Within r2SCAN meta-GGA, CdTe4Zn3 (P3m1) ((0001) biaxial strain, ε = +1.2%) is found to have a harmonic average of the effective mass of holes over crystal directions of 0.303 m₀.

BaCa2Sn2Sr (Pmn21) (sheared by +1.8% between the [001] and [100] axes) was studied in GGA-PBEsol (remark: doubtful: the gap is so narrow that the bands may be inverted), where its harmonic average of the effective mass of holes over crystal directions equals 0.319 m₀.